Crystal	Symmetry	Theory	Atomic volume [Å3/atom]
Hf2TaTiN2	Amm2	r²SCAN+D3(BJ)	13.9
Y2SbTe	R-3m	r²SCAN-L	29.5